Formula, Space group, Theory, Volume [Å³/atom]
tetragonal Ti2Ta2NbCo5, P4/mmm, DFT (PBEsol), 13.2